Computed values

r2SCAN+rVV10 predicts that Al4Ga2PdLa (space group P4/mmm) has a calculated energy band gap of 0.0 eV.

DFT (r2SCAN) predicts that Cu2Co5Ru (space group Immm) has a calculated energy band gap of 0.0 eV.